compound & symmetry & case & method & remark & result \\
\hline
hexagonal La2O3 & P-3m1 & N on O's site next to N on O's site, charge -1, spin 1/2, on the O site with 6 La at a mean 2.73 Å and the O site with 4 La at a mean 2.39 Å, about Cs symmetry, nucleus: La with 6 O at 2.37 to 2.80 Å and 1 N at 2.74 Å, 2.74 Å from the atom with the most spin & PBEsol on HSE06 geometries & this charge is never the stable one & net spin on the atom (in its Voronoi cell) -0.005 electrons \\
gallium arsenide & - & complex formed by N replacing As and antisite Ga on the As sublattice, charge +1, spin 1/2, about C1 symmetry, nucleus: As with 4 Ga at 2.44 to 2.46 Å, 4.06 Å from the atom with the most spin & HSE06 & - & net spin on the atom (in its Voronoi cell) 0.034 electrons; net s spin on the atom (in its PAW sphere) 0.001 electrons; net p spin on the atom (in its PAW sphere) 0.019 electrons \\